Calculated properties

Si(111), with one H on each top Si atom, then modified (added HF: 5.2 per nm²), recoil ejection of H from the surface, kick along the outward normal to the H atom, which has 1 H-Si bond to the surface and lies 1.44 Å below the highest atom, 1.15 nm² cell at 0 K, one trajectory after a recoil of 4.168 eV by r2SCAN molecular dynamics -> magnetic moment within the H's atomic spheres (at 1.95 fs) 0.00 μB, magnetic moment within the H's atomic spheres (at 4.16 fs) 0.00 μB, magnetic moment within the H's atomic spheres (at 6.98 fs) 0.00 μB, magnetic moment within the H's atomic spheres (at 11.44 fs) 0.32 μB, magnetic moment within the H's atomic spheres (at 20.12 fs) 0.36 μB, magnetic moment within the H's atomic spheres (at 43.15 fs) 0.38 μB